crystal	case	method	remark	result
bare C54-TiSi2(001)	tetrakis(dimethylamido)hafnium adsorbed on a full inhibitor layer of butanal (bound by butanal → C4H7O* + H*; 3.8 per nm²), less one molecule per cell,, 1.57 nm² cell, gas at 10 Pa	transition-state theory on rev-vdW-DF2//r2SCAN+rVV10	not checked against measurements; the inhibitors move aside, over an unknown barrier; the slab has a lower form; with estimated vibrations	log10 of the equilibrium fractional coverage by the intact molecule, ignoring reactions (250 °C) -6.4
loss of one F atom from adsorbed Al(CH3)3F to the Mo(321) surface, leaving Al(CH3)3* and F*	-	optB88-vdW//rev-vdW-DF2	this method puts whole depositions too far uphill; a bond is so stretched that an adsorbate may be little more than its pieces	reaction energy (each species adsorbed separately) -0.77 eV
the gas-phase reaction Zr(OMe)4(OH2) → Zr(OMe)4 + H2O	-	ωB97M-V//PBE0-D3(BJ)	not checked against measurements	bond dissociation enthalpy at 298 K 41.1 kJ/mol; Gibbs energy of reaction at 298 K and 1 bar 2 kJ/mol; Gibbs energy of reaction at 500 K and 1 bar -23 kJ/mol; Gibbs energy of reaction at 700 K and 1 bar -47 kJ/mol
Si dangling bond (backed by three O) with added H near the interface of SiO2 on Si(110)	4.3 Å deep in a-SiO2, measured from interface 2	hybrid DFT (HSE06)	one site in one model; a lower structure may be missing; this method missed its lab check	binding energy (positive if bound) relative to interstitial H 5.2 Å into the amorphous SiO2 (Fermi level at the VBM of Si) 1.88 eV; binding energy (positive if bound) relative to interstitial H 5.2 Å into the amorphous SiO2 (Fermi level at mid-gap of Si) 3.01 eV; binding energy (positive if bound) relative to interstitial H 5.2 Å into the amorphous SiO2 (Fermi level at the CBM of Si) 3.85 eV
gas-phase dissociative electron attachment e⁻ + Ru(allyl)(CO)3 → Ru(allyl)(CO)2⁻ + CO	-	PBE0-D3(BJ)//ωB97X-D3(BJ)	not checked against measurements	thermochemical threshold energy at 0 K -0.44 eV
regular Si-O bond near the interface of HfO2/SiO2 on Si0.75Ge0.25(001) strained to Si	0.5 Å into the amorphous SiO2 from interface 1, the upper (001) face of Si0.75Ge0.25 against SiO2, total charge 0, reaction: Si-O + NH3 → Si-NH2 + H-O	RPBE + transition-state theory with a kT/h prefactor	one path at one site in one model; not checked against measurements	log10 of the zero-point-corrected forward rate per second (at 125 °C) -27.7; log10 of the zero-point-corrected forward rate per second (at 400 °C) -10.9
LiNbO3-type LiTaO3	interstitial Na	DFT (r2SCAN)	the guest may have taken a host atom's site	Bader charge of the Na atom (defect charge +1) 0.87 e
Ir(111)-(2×2)-O (θ = 1/4, fcc sites)	Cl atom (bonded to 2 Ir of the surface) of reacted SiMeCl3 (split into CH3Cl2Si (on Ir and O) and Cl (on Ir)), adsorbed at an areal density of 0.98/nm²	r2SCAN+rVV10	other products may be lower	shortest bond length Cl-Ir (to the surface) 2.43 Å; longest bond length Cl-Ir (to the surface) 2.44 Å; height above the adsorbate-free surface's top heavy atom 0.8 Å
In-substituted wurtzite Ga0.75Sc0.25N (4.17% cation-site substitution)	relaxed lattice parameters and positions (zero stress), one Ga34Sc12In2N48 SQS, no configurational averaging	DFT (LDA)	not checked against measurements	electromechanical coupling kt² 7.6 %
the reaction cyclo[C(CHCH3)CHCHCHCHCH]* + O* → cyclo[C(CHCH2)CHCHCHCHCH]* + OH* on Ru(0001)	-	r2SCAN+rVV10//rev-vdW-DF2	not checked against measurements	reaction energy (each species adsorbed separately) 0.35 eV
Mg in place of Ga at the 180° domain wall on (21-30) in wurtzite GaN	an IDB* with a kink every 2½ cells, whose step moves those kinks, charge -1, one defect per 87 Å² of wall	r2SCAN+rVV10	-	shortest bond of Mg (at its best place at the wall) 2.01 Å; Bader charge of Mg (at its best place at the wall) 1.70 e; shortest bond of Mg (in its preferred domain) 2.03 Å; Bader charge of Mg (in its preferred domain) 1.69 e
a-In–Ga–Zn–O with cation ratio In:Ga:Zn = 5:1:6	Zn atom (neighbours O at 1.91, 1.91 and 2.05 Å; nearest metal Zn at 2.87 Å; 1.92 Å from the defect) with the most spin in its sphere at an O vacancy (charge +1; the missing O was bonded to 1 In and 2 Zn; nearest metals Zn at 1.9 Å, Zn at 1.9 Å, In at 2.3 Å, Zn at 2.8 Å and Zn at 3.1 Å)	HSE06 on r2SCAN geometries	not checked against measurements; a learned potential made the glass; it may ionize in a larger cell; the isotropic part lacks core polarization; this form is never the stable one in HSE06	isotropic ⁶⁷Zn hyperfine coupling 165 MHz; principal ⁶⁷Zn hyperfine value (smallest in size) 155 MHz; principal ⁶⁷Zn hyperfine value (middle in size) 159 MHz; principal ⁶⁷Zn hyperfine value (largest in size) 181 MHz